Q: What does r2SCAN give for AgCdF₄ (C2/m)?
A: The largest atomic moment is 0.58 μB, the magnetisation is 0.00 T and the lead of parallel spins over the best other order is -3 meV per magnetic atom.

Task: estimate the r2SCAN+U result for FeF₅ (I4/m).
Answer: largest atomic moment 2.75 μB, magnetisation 0.55 T, size of the spin polarisation at Fermi level 90 % and lead of parallel spins over the best other order 4.9 meV per magnetic atom